HSE06 on r2SCAN geometries gives an H atom (neighbours Zn at 1.74 Å (which has 4 O), In at 2.45 Å (5 O); nearest O at 2.28 and 2.50 Å) with the most spin in its sphere at interstitial H (charge 0; as H on metal; nearest metals Zn at 1.7 Å, In at 2.4 Å, Ga at 2.5 Å, Ga at 2.6 Å and In at 3.0 Å) in amorphous InGaZnO4 (cooled at 3 K/ps) (remark: a learned potential made the glass; this form is never the stable one in HSE06) a s-like net spin within the atom's PAW radius of 0.269 electrons.